Calculated properties

At the harmonic transition-state theory on r²SCAN+rVV10//rev-vdW-DF2 level, the reaction Ir(hfac)(CO)2* + O* → Ir(hfac)(CO)* + CO2* on Ir(211) (hfac: hexafluoroacetylacetonate) (remark: the same calculation in rev-vdW-DF2 missed its lab check on barriers; only an estimate, as no saddle converged) shows a log10 of the forward rate constant in s⁻¹ (200 °C, per site at unit coverages) of -7.3, a log10 of the forward rate constant in s⁻¹ (300 °C, per site at unit coverages) of -3.7, a log10 of the forward rate constant in s⁻¹ (400 °C, per site at unit coverages) of -1.2 and a log10 of the backward rate constant in s⁻¹ (300 °C, per site at unit coverages) of 1.3. According to r²SCAN+rVV10//rev-vdW-DF2, CH3CH2O adsorbed on Ru(0001) precovered with 1.3 hfac per nm² (1.59 nm² cell, hfac: hexafluoroacetylacetonate) (remark: the same calculation in rev-vdW-DF2 missed its lab check on clean surfaces; the clean surface's cell may differ in width) has a change in adsorption energy from the clean surface (positive if weaker) of -0.16 eV.